At the LAK on r2SCAN geometries level, an In atom (neighbours O at 2.10, 2.17 and 2.28 Å; nearest metal Zn at 3.33 Å; 2.19 Å from the defect) with the most spin in its sphere at an O vacancy holding one H (charge 0; as H on metal; the missing O was bonded to 2 In and 1 Zn; nearest metals Zn at 1.9 Å, In at 2.2 Å, In at 2.2 Å, In at 3.2 Å and Zn at 3.2 Å) in InGaZnO₄ in a low-density amorphous state at 5.53 g/cm³ (remark: a learned potential made the glass; it may ionize in a larger cell; this form is never the stable one in HSE06) shows a net s spin on the atom (in its PAW sphere) of 0.279 electrons, a net p spin on the atom (in its PAW sphere) of 0.082 electrons and a net d spin on the atom (in its PAW sphere) of -0.010 electrons.
At the HSE06 on r2SCAN geometries level, an O atom (neighbours Zn at 1.90 Å (which has 4 O), Zn at 2.01 Å (4 O), Zn at 2.06 Å (5 O), In at 2.14 Å (5 O); 5.07 Å from the defect) at interstitial H (charge 0; as H on metal; nearest metals Zn at 1.7 Å, Zn at 1.7 Å, Zn at 2.8 Å, Zn at 3.0 Å and Zn at 3.1 Å) in non-crystalline In–Ga–Zn oxide with [In]:[Ga]:[Zn] = 1:3:6 (remark: a learned potential made the glass; the structure isn't a minimum in HSE06; this form is never the stable one in HSE06) shows a net s spin on the atom (in its PAW sphere) of 0.002 electrons and a net p spin on the atom (in its PAW sphere) of 0.081 electrons.
According to HSE06 on r2SCAN geometries, a Ga atom (neighbours O at 1.88, 1.89, 1.90, 2.01 and 2.09 Å; nearest metal Ga at 2.80 Å; 4.26 Å from the defect) at an O vacancy (charge +1; the missing O was bonded to 2 Ga; nearest metals Ga at 1.8 Å, Ga at 1.9 Å, Ga at 2.6 Å, Ga at 3.6 Å and Ga at 3.6 Å) in amorphous Ga₂O₃ (remark: a learned potential made the glass; the structure isn't a minimum in HSE06; this form is never the stable one in HSE06) has a net s spin on the atom (in its PAW sphere) of 0.001 electrons, a net p spin on the atom (in its PAW sphere) of 0.002 electrons and a net d spin on the atom (in its PAW sphere) of 0.000 electrons.
According to HSE06 on r2SCAN geometries, an In atom (neighbours O at 2.11, 2.16, 2.17, 2.18 and 2.21 Å; H at 2.00 Å; nearest metal Ga at 3.06 Å; 1.97 Å from the defect) at an O vacancy holding one H (charge 0; as H on metal; the missing O was bonded to 2 In and 1 Ga; nearest metals Ga at 1.9 Å, In at 2.0 Å, In at 2.3 Å, Ga at 3.3 Å and Zn at 3.4 Å) in non-crystalline In–Ga–Zn oxide with [In]:[Ga]:[Zn] = 3:2:1 (remark: a learned potential made the glass; it may ionize in a larger cell; this form is never the stable one in HSE06) has a net s spin on the atom (in its PAW sphere) of 0.009 electrons, a net p spin on the atom (in its PAW sphere) of 0.012 electrons and a net d spin on the atom (in its PAW sphere) of 0.004 electrons.
According to HSE06 on r2SCAN geometries, a Zn atom (neighbours O at 1.86, 1.91, 1.98 and 2.09 Å; H at 1.81 Å; nearest metal In at 2.90 Å; 1.81 Å from the defect) at interstitial H (charge 0; as H on metal; nearest metals Zn at 1.8 Å, In at 2.0 Å, Zn at 2.8 Å, Zn at 2.9 Å and Zn at 3.0 Å) in In-Zn-O in the amorphous phase (In:Zn at. ratio 1:5) (remark: a learned potential made the glass; the structure isn't a minimum in HSE06; this form is never the stable one in HSE06) has a net s spin on the atom (in its PAW sphere) of -0.012 electrons, a net p spin on the atom (in its PAW sphere) of -0.005 electrons and a net d spin on the atom (in its PAW sphere) of 0.061 electrons.
At the r2SCAN level, a Zn atom (neighbours O at 1.94, 2.01, 2.05 and 2.11 Å; H at 1.73 Å; nearest metal Zn at 2.84 Å; 1.73 Å from the defect) at interstitial H (charge 0; as H on metal; nearest metals Zn at 1.7 Å, Zn at 1.8 Å, Zn at 3.0 Å, Zn at 3.2 Å and Zn at 3.3 Å) in amorphous Ga-Zn oxide (Ga:Zn = 1:5) (remark: a learned potential made the glass; this form is never the stable one in HSE06) shows a net s spin on the atom (in its PAW sphere) of -0.006 electrons, a net p spin on the atom (in its PAW sphere) of 0.002 electrons and a net d spin on the atom (in its PAW sphere) of 0.081 electrons.
According to LAK on r2SCAN geometries, an H atom (neighbours In at 2.03 Å (which has 5 O), In at 2.12 Å (5 O); nearest O at 2.20 and 2.54 Å) with the most spin in its sphere at interstitial H (charge 0; as H on metal; nearest metals In at 2.0 Å, In at 2.1 Å, Zn at 3.1 Å, In at 3.2 Å and In at 3.5 Å) in In-Zn-O in the amorphous phase (In:Zn at. ratio 5:1) (remark: a learned potential made the glass; the structure isn't a minimum in HSE06; this form is never the stable one in HSE06) has a net s spin on the atom (in its PAW sphere) of 0.214 electrons.
At the LAK on r2SCAN geometries level, an In atom (neighbours O at 2.00, 2.04, 2.23, 2.28, 2.45 and 2.47 Å; nearest metal Ga at 3.30 Å; 5.88 Å from the defect) at an O vacancy holding one H (charge 0; as H on metal; the missing O was bonded to 3 Ga; nearest metals Ga at 1.8 Å, Ga at 1.9 Å, Ga at 2.2 Å, Ga at 3.3 Å and In at 3.9 Å) in In-Ga-O in the amorphous phase (In:Ga at. ratio 1:5) (remark: a learned potential made the glass; the structure isn't a minimum in HSE06; this form is never the stable one in HSE06) shows a net s spin on the atom (in its PAW sphere) of 0.002 electrons, a net p spin on the atom (in its PAW sphere) of 0.000 electrons and a net d spin on the atom (in its PAW sphere) of 0.000 electrons.
At the LAK on r2SCAN geometries level, an In atom (neighbours O at 2.08, 2.12, 2.15, 2.16 and 2.24 Å; nearest metal Zn at 3.17 Å; 2.75 Å from the defect) at interstitial H (charge 0; as H on metal; nearest metals Zn at 1.8 Å, In at 2.3 Å, In at 2.8 Å, Zn at 3.0 Å and Ga at 3.1 Å) in non-crystalline In–Ga–Zn oxide with [In]:[Ga]:[Zn] = 3:1:2 (remark: a learned potential made the glass; the structure isn't a minimum in HSE06; this form is never the stable one in HSE06) shows a net s spin on the atom (in its PAW sphere) of -0.003 electrons, a net p spin on the atom (in its PAW sphere) of -0.003 electrons and a net d spin on the atom (in its PAW sphere) of -0.001 electrons.
At the LAK on r2SCAN geometries level, an In atom (neighbours O at 2.02, 2.06, 2.07 and 2.19 Å; nearest metal In at 3.14 Å; 4.83 Å from the defect) at an O vacancy (charge +1; the missing O was bonded to 1 In, 1 Ga and 1 Zn; nearest metals In at 1.5 Å, Zn at 2.1 Å, Zn at 2.8 Å, Ga at 3.2 Å and Ga at 3.4 Å) in non-crystalline In–Ga–Zn oxide with [In]:[Ga]:[Zn] = 4:2:3 (remark: a learned potential made the glass; this form is never the stable one in HSE06) shows a net s spin on the atom (in its PAW sphere) of 0.004 electrons, a net p spin on the atom (in its PAW sphere) of 0.003 electrons and a net d spin on the atom (in its PAW sphere) of 0.001 electrons.
According to LAK on r2SCAN geometries, a Ga atom (neighbours O at 1.79, 1.81, 1.85 and 1.91 Å; nearest metal Zn at 2.78 Å; 3.56 Å from the defect) at an O vacancy (charge +1; the missing O was bonded to 2 Ga and 2 Zn; nearest metals Ga at 1.7 Å, Zn at 2.4 Å, Zn at 2.7 Å, Ga at 2.9 Å and Zn at 3.3 Å) in amorphous Ga-Zn oxide (Ga:Zn = 1:2) (remark: a learned potential made the glass; it may ionize in a larger cell; this form is never the stable one in HSE06) has a net s spin on the atom (in its PAW sphere) of 0.001 electrons, a net p spin on the atom (in its PAW sphere) of 0.001 electrons and a net d spin on the atom (in its PAW sphere) of 0.001 electrons.
At the LAK on r2SCAN geometries level, an O atom (neighbours Ga at 1.90 Å (which has 4 O), In at 2.04 Å (4 O), In at 2.21 Å (6 O), In at 2.48 Å (6 O); 3.36 Å from the defect) at an O vacancy (charge +1; the missing O was bonded to 3 In and 1 Ga; nearest metals In at 1.9 Å, In at 2.1 Å, Ga at 2.2 Å, In at 2.7 Å and Ga at 3.3 Å) in amorphous In-Ga oxide (In:Ga = 2:1) (remark: a learned potential made the glass; this form is never the stable one in HSE06) shows a net s spin on the atom (in its PAW sphere) of 0.005 electrons and a net p spin on the atom (in its PAW sphere) of 0.053 electrons.
According to HSE06 on r2SCAN geometries, an O atom (neighbours Ga at 1.89 Å (which has 4 O), Ga at 1.91 Å (4 O), In at 2.17 Å (5 O); 3.03 Å from the defect) at an O vacancy (charge +1; the missing O was bonded to 3 In; nearest metals In at 1.8 Å, In at 2.1 Å, In at 2.3 Å, In at 3.1 Å and Ga at 3.3 Å) in non-crystalline In–Ga–Zn oxide with [In]:[Ga]:[Zn] = 2:1:1 (remark: a learned potential made the glass; it may ionize in a larger cell; this form is never the stable one in HSE06) has a net s spin on the atom (in its PAW sphere) of 0.011 electrons and a net p spin on the atom (in its PAW sphere) of 0.046 electrons.
At the HSE06 on r2SCAN geometries level, a Ga atom (neighbours O at 1.83, 1.85, 1.87 and 1.94 Å; nearest metal Zn at 2.78 Å; 4.77 Å from the defect) at an O vacancy (charge +1; the missing O was bonded to 1 Ga and 2 Zn; nearest metals Zn at 1.6 Å, Ga at 2.0 Å, Zn at 2.2 Å, Ga at 3.2 Å and In at 3.6 Å) in non-crystalline In–Ga–Zn oxide with [In]:[Ga]:[Zn] = 1:4:1 (remark: a learned potential made the glass; this form is never the stable one in HSE06) shows a net s spin on the atom (in its PAW sphere) of 0.002 electrons, a net p spin on the atom (in its PAW sphere) of 0.003 electrons and a net d spin on the atom (in its PAW sphere) of 0.001 electrons.
According to LAK on r2SCAN geometries, an In atom (neighbours O at 2.11, 2.19, 2.21, 2.25, 2.34 and 2.42 Å; nearest metal Ga at 3.03 Å; 4.7 Å from the defect) at an O vacancy (charge +1; the missing O was bonded to 2 In, 1 Ga and 1 Zn; nearest metals Ga at 1.8 Å, Zn at 2.0 Å, In at 2.5 Å, In at 3.0 Å and Ga at 3.5 Å) in non-crystalline In–Ga–Zn oxide with [In]:[Ga]:[Zn] = 5:1:3 (remark: a learned potential made the glass; this form is never the stable one in HSE06) has a net s spin on the atom (in its PAW sphere) of 0.001 electrons, a net p spin on the atom (in its PAW sphere) of 0.000 electrons and a net d spin on the atom (in its PAW sphere) of 0.000 electrons.
At the LAK on r2SCAN geometries level, an O atom (neighbours Ga at 1.89 Å (which has 5 O), Ga at 1.91 Å (3 O), Ga at 2.03 Å (5 O), Zn at 2.38 Å (5 O); 2.5 Å from the defect) at an O vacancy holding two H (charge +1; as H2; the missing O was bonded to 3 Ga; nearest metals Ga at 1.7 Å, Ga at 2.6 Å, Ga at 2.8 Å, Ga at 2.9 Å and Ga at 3.4 Å) in Ga-Zn-O in the amorphous phase (Ga:Zn at. ratio 5:1) (remark: a learned potential made the glass; this form is never the stable one in HSE06) shows a net s spin on the atom (in its PAW sphere) of 0.007 electrons and a net p spin on the atom (in its PAW sphere) of 0.052 electrons.
According to r2SCAN, an In atom (neighbours O at 2.07, 2.08, 2.11, 2.16 and 2.16 Å; nearest metal Zn at 3.03 Å; 4.54 Å from the defect) at interstitial H (charge 0; as H on metal; nearest metals Zn at 1.7 Å, Zn at 1.8 Å, Zn at 2.9 Å, In at 3.1 Å and Zn at 3.2 Å) in In-Zn-O in the amorphous phase (In:Zn at. ratio 1:2) (remark: a learned potential made the glass; this form is never the stable one in HSE06) has a net s spin on the atom (in its PAW sphere) of -0.002 electrons, a net p spin on the atom (in its PAW sphere) of 0.000 electrons and a net d spin on the atom (in its PAW sphere) of 0.003 electrons.
At the LAK on r2SCAN geometries level, an O atom (neighbours Zn at 1.86 Å (which has 3 O), Ga at 1.94 Å (6 O), Zn at 1.97 Å (4 O); 2.3 Å from the defect) at interstitial H (charge 0; as H on metal; nearest metals Zn at 1.7 Å, Zn at 2.6 Å, Ga at 2.9 Å, Ga at 3.2 Å and Zn at 3.3 Å) in amorphous In-Ga-Zn oxide (In:Ga:Zn = 1:2:1) (remark: a learned potential made the glass; the structure isn't a minimum in HSE06; this form is never the stable one in HSE06) shows a net s spin on the atom (in its PAW sphere) of 0.008 electrons and a net p spin on the atom (in its PAW sphere) of 0.233 electrons.
At the r2SCAN level, an O atom (neighbours Ga at 1.85 Å (which has 4 O), Ga at 1.88 Å (3 O), Zn at 1.98 Å (4 O); 2.8 Å from the defect) at an O vacancy (charge +1; the missing O was bonded to 3 Ga; nearest metals Ga at 1.6 Å, Ga at 1.9 Å, Ga at 2.1 Å, Zn at 3.2 Å and Ga at 3.2 Å) in amorphous Ga-Zn oxide (Ga:Zn = 2:1) (remark: a learned potential made the glass; this form is never the stable one in HSE06) shows a net s spin on the atom (in its PAW sphere) of 0.007 electrons and a net p spin on the atom (in its PAW sphere) of 0.072 electrons.
At the LAK on r2SCAN geometries level, an O atom (neighbours Ga at 1.90 Å (which has 3 O), Ga at 1.96 Å (5 O), In at 2.13 Å (5 O); 2.66 Å from the defect) at an O vacancy holding two H (charge +1; as H2; the missing O was bonded to 1 In, 2 Ga and 1 Zn; nearest metals Ga at 2.1 Å, Ga at 2.3 Å, In at 2.4 Å, Zn at 2.8 Å and Ga at 3.4 Å) in non-crystalline In–Ga–Zn oxide with [In]:[Ga]:[Zn] = 2:3:1 (remark: a learned potential made the glass; this form is never the stable one in HSE06) shows a net s spin on the atom (in its PAW sphere) of 0.006 electrons and a net p spin on the atom (in its PAW sphere) of 0.052 electrons.
At the r2SCAN level, an O atom (neighbours Ga at 1.83 Å (which has 3 O), In at 2.24 Å (6 O), In at 2.36 Å (7 O), In at 2.59 Å (6 O); 2.9 Å from the defect) at an O vacancy (charge +1; the missing O was bonded to 1 In and 2 Ga; nearest metals Ga at 1.7 Å, Ga at 1.7 Å, In at 2.6 Å, In at 3.6 Å and In at 3.9 Å) in In-Ga-O in the amorphous phase (In:Ga at. ratio 1:1) (remark: a learned potential made the glass; this form is never the stable one in HSE06) shows a net s spin on the atom (in its PAW sphere) of 0.005 electrons and a net p spin on the atom (in its PAW sphere) of 0.108 electrons.
According to HSE06 on r2SCAN geometries, an In atom (neighbours O at 2.08, 2.12, 2.23, 2.26, 2.27 and 2.31 Å; nearest metal In at 3.21 Å; 5.44 Å from the defect) at an O vacancy (charge +1; the missing O was bonded to 3 In and 1 Ga; nearest metals In at 2.1 Å, In at 2.1 Å, Ga at 2.4 Å, In at 2.6 Å and In at 3.6 Å) in In-Ga-O in the amorphous phase (In:Ga at. ratio 3:1) (remark: a learned potential made the glass; it may ionize in a larger cell; this form is never the stable one in HSE06) has a net s spin on the atom (in its PAW sphere) of 0.003 electrons, a net p spin on the atom (in its PAW sphere) of 0.001 electrons and a net d spin on the atom (in its PAW sphere) of 0.000 electrons.
According to LAK on r2SCAN geometries, a Zn atom (neighbours O at 1.96, 1.98, 1.99 and 2.05 Å; nearest metal Zn at 2.86 Å; 3.84 Å from the defect) at interstitial H (charge 0; as H on metal; nearest metals Zn at 1.9 Å, Zn at 2.2 Å, Zn at 2.7 Å, Zn at 2.7 Å and Zn at 2.9 Å) in In-Zn-O in the amorphous phase (In:Zn at. ratio 1:3) (remark: a learned potential made the glass; this form is never the stable one in HSE06) has a net s spin on the atom (in its PAW sphere) of 0.000 electrons, a net p spin on the atom (in its PAW sphere) of 0.003 electrons and a net d spin on the atom (in its PAW sphere) of 0.006 electrons.
According to r2SCAN, an O atom (neighbours Ga at 1.83 Å (which has 4 O), Zn at 1.93 Å (4 O), Zn at 1.96 Å (4 O); 2.37 Å from the defect) at interstitial H (charge 0; as H on metal; nearest metals Zn at 1.8 Å, Ga at 1.9 Å, Ga at 2.8 Å, Ga at 2.8 Å and Zn at 3.1 Å) in amorphous In-Ga-Zn oxide (In:Ga:Zn = 1:3:2) (remark: a learned potential made the glass; this form is never the stable one in HSE06) has a net s spin on the atom (in its PAW sphere) of 0.004 electrons and a net p spin on the atom (in its PAW sphere) of 0.190 electrons.
At the HSE06 on r2SCAN geometries level, an In atom (neighbours O at 2.10, 2.13, 2.15, 2.16 and 2.18 Å; nearest metal Ga at 2.99 Å; 3.16 Å from the defect) at interstitial H (charge 0; as H on metal; nearest metals Zn at 1.7 Å, Zn at 1.7 Å, Ga at 2.7 Å, Zn at 3.1 Å and In at 3.2 Å) in non-crystalline In–Ga–Zn oxide with [In]:[Ga]:[Zn] = 1:1:2 (remark: a learned potential made the glass; the structure isn't a minimum in HSE06; this form is never the stable one in HSE06) shows a net s spin on the atom (in its PAW sphere) of -0.002 electrons, a net p spin on the atom (in its PAW sphere) of -0.003 electrons and a net d spin on the atom (in its PAW sphere) of 0.001 electrons.
According to r2SCAN, a Ga atom (neighbours O at 1.84, 1.84, 1.85 and 1.95 Å; H at 1.96 Å; nearest metal Zn at 2.84 Å; 1.96 Å from the defect) at an O vacancy holding one H (charge 0; as H on metal; the missing O was bonded to 1 Ga and 2 Zn; nearest metals Ga at 1.6 Å, Zn at 1.7 Å, Zn at 2.3 Å, Ga at 3.2 Å and Ga at 3.4 Å) in amorphous Ga-Zn oxide (Ga:Zn = 1:1) (remark: a learned potential made the glass; this form is never the stable one in HSE06) has a net s spin on the atom (in its PAW sphere) of -0.001 electrons, a net p spin on the atom (in its PAW sphere) of 0.001 electrons and a net d spin on the atom (in its PAW sphere) of 0.003 electrons.